Simulation summary

formula  system  theory  remark  ΔE (ΔH under pressure) vs. AbA BcB stacking [meV per unit cell]
R-type WS₂ homobilayer with AbA AbA stacking  under a normal load of 4 GPa, stacking sequence read from the bottom, uppercase = anion  HSE06-D3(BJ) on r2SCAN+rVV10 geometries  not checked against measurements; sensitive to the layer spacing, which this method didn't relax  249.02